* V12Cu3Ga4AlN4 in R3, (3-1-21) surface: r2SCAN surface energy per unit area 2.63 J m-2
* GaTi2SbO8 in P2/m, (201) surface: r2SCAN surface energy per unit area 1.10 J m-2
* orthorhombic manganese iron oxide MnFe2O4 in Cmcm, no. 63, (001) surface: r2SCAN+U (remark: may be polar) surface energy per unit area 1.11 J m-2
* CaAlIO6 in P312, (10-10) surface: r2SCAN (remark: may be polar) surface energy per unit area 1.40 J m-2
* Sr2Cu2O5 in Pbam, (111) surface: r2SCAN surface energy per unit area 1.07 J m-2
* cubic scandium nickel antimonide ScNiSb in F-43m, no. 216, (211) surface, nonmagnetic calculation: r2SCAN (remark: perhaps lowered by a distortion) surface energy per unit area 0.35 J m-2
* monoclinic neodymium sulfide NdS2 in P21/c, no. 14, (100) surface: r2SCAN+rVV10 surface energy per unit area 0.77 J m-2
* tetragonal B2 Fe5 Si1 in I4/mcm, no. 140, (114) surface: r2SCAN surface energy per unit area 2.48 J m-2